Calculated properties

Q: What does PBEsol+DMFT give for Ni₃Pt₄Mn₂Fe₃ (#10)?
A: The max. long-lived d moment (PM state) is 3.457 μ_B and the largest instantaneous d-shell magnetic moment is 3.645 μ_B.